Computed values

| formula | space group | system | functional | remark | result |
|---|---|---|---|---|---|
| ordered Hf0.5Ti1.5Cu | P4mm | - | HSE06 hybrid DFT | doubtful: it includes the strain energy of another functional's geometry | E_f -0.09 eV per atom |
| GaBAs2 | P3m1 | (11-20) slab, 3.7-Å-thick slab | HSE06 hybrid DFT | - | theoretical electronic band gap 1.88 eV |